An O atom (bonded to 2 Ga and 1 Zn; 3.68 Å from the defect) at interstitial H (charge +1; as a hydroxyl; nearest metals Ga at 2.4 Å, Ga at 2.5 Å, In at 2.7 Å, Ga at 2.8 Å and In at 3.5 Å) in reduced-density amorphous InGaZnO4 (ρ = 5.53 g cm⁻³) was studied in HSE06 on r2SCAN geometries (remark: such values missed their lab check; a learned potential made the glass), where its C_Q (e²qQ/h) of ¹⁷O equals 5.17 MHz.